HSE06 hybrid DFT gives BaSrSn3O8 (Cm) a threshold energy for strong absorption (10 per micrometer) of 5.279 eV, a power reflection coefficient at 589 nm of 8.635 %, a refractive index at 589 nm of 1.832, an Im(ñ) at 589 nm of 0.000, a refractive index at 193 nm of 2.073 and an Im(ñ) at 193 nm of 0.332. r2SCAN meta-GGA gives monoclinic CaMnF₅ (No. 15) (remark: not the ground state) a largest on-site spin moment of 3.409 μ_B. r2SCAN meta-GGA gives O substituting for N (next to 2 In and 4 Sc) in YSc2In3N6 (Pmmm) (1 in 12) a lattice parameter a of 3.275 Å, a b of 4.718 Å, a c-axis length of 9.849 Å, an average distance from the dopant site to its 6 nearest neighbors of 2.363 Å and a volumetric strain based on volume per atom of 0.733 %. SG4 gives monoclinic Zr₈C₄O₃ (No. 12) a N(E) within ~0.4 eV of EF of 0.347 states/eV per atom. DFT (PBEsol) gives monoclinic Fe₃Si₄(001) surface (No. 12) (4.4 Å thick film) a N(E) within ~0.2 eV of EF of 0.857 states/eV per atom, a spin polarisation near the Fermi level of -29.84 % and a largest on-site spin moment of 1.291 μ_B. HISS+SOC gives cubic Cs₂RbAsF₆(110) surface (No. 225) (10.0 Å thick film) a calculated smallest direct gap of 5.229 eV. r2SCAN meta-GGA gives rhombohedral LiFeHfTiO₆ (No. 146) an arithmetic mean of the Voigt and Reuss shear moduli of 64.19 GPa, an isotropic Young's modulus in the Voigt–Reuss–Hill (VRH) scheme of 168.3 GPa, an elastic tensor component C11 of 283.1 GPa, an elastic tensor component C12 of 131.0 GPa, an elastic tensor component C13 of 75.46 GPa and an elastic tensor component C33 of 225.9 GPa. HSE06 hybrid DFT gives the (110) surface of Ba8Ca (I4/mmm) (9.0 Å film) a work function φ of 2.3 eV. DSH gives MgPb2S3 (Immm) a calculated widest gap in the density of states around EF of 1.238 eV and a calculated energy of the lowest unoccupied state relative to the highest occupied state of 1.238 eV. vdW-DF-cx predicts that a neutral cobalt vacancy defect in tetragonal BaMg₂LaCo (No. 123) (supercell size: 30 atoms) has a N(E) within ~0.4 eV of EF of 0.752 states/eV per atom. HSE06 hybrid DFT predicts that Y substituting for Sn in Ca2SnO4 (Pbam) (1 in 4) (remark: doubtful: it includes the strain energy of another functional's geometry) has an energy of substitution of -2.0 eV. DFT-LDA predicts that wurtzite CuH(11-20) surface (5.7 Å thick film) has an E_vac − E_VBM of 4.6 eV.